| Formula | Space group | Theory | Remark | Highest phonon wavenumber at q = 0 (without LO–TO splitting) [cm⁻¹] |
|---|---|---|---|---|
| NiAlCu2 | I-4m2, tetragonal | DFT-PBEsol | without LO-TO splitting | 315 |